Computed values

formula	case	method	remark	result
gaseous Ga(CH2SiMe3)Cl2⁻	doublet, anion of: dichloro(trimethylsilylmethyl)gallium	ωB97X-D3(BJ)	-	Hirshfeld spin on each Cl 0.08
the reaction AlH(CH3)2Cl* → Al(CH3)2Cl* + H* on Al-terminated θ-CuAl2(001)	-	rev-vdW-DF2	-	Al-H bond length in the transition state (breaking bond) 3.71 Å; ν‡ (magnitude of the imaginary frequency, fixed slab) 397 1/cm; net QTAIM charge on the adsorbate in the transition state -1.12 e; change in forward activation energy on including zero-point energy -0.05 eV
the gas-phase oxidative addition Ir(acac)(CO)2 + H2 → IrH2(acac)(CO)2	acac: acetylacetonate	r2SCAN-D4//ωB97X-D3(BJ)	the same calculation in ωB97M-V missed its lab check on transition metals' reaction enthalpies	reaction enthalpy ΔHr (298 K) 1.6 kJ/mol
wurtzite GaN with La on 16.7% of the cation sites	(0001) film at -1% biaxial strain, one quasi-random Ga40La8N48 cell	GGA-PBEsol	not checked against measurements	electromechanical coupling coefficient k_t² 1.8 %